First-principles data

- monoclinic HgSH (space group P21/c): r2SCAN+D4 volume per atom 20.5 Å³/atom
- monoclinic Na4MgSi2Se6 (space group C2): r2SCAN net magnetization 0.00 μB per atom